According to DFT (PBEsol), CrPd4Au4 (I4/mmm) (remark: not the ground state) has a bulk modulus of 183 GPa.
According to r²SCAN+rVV10, a Lu-on-Y substitution (next to 2 Sb, 1 Sn and 3 Te) in Y₈SnSb₃Te₄ (R3̄m, rhombohedral) (dopant: Lu, 12.5%) has a density of states within about 0.4 eV of the Fermi level of 0.337 states/eV per atom.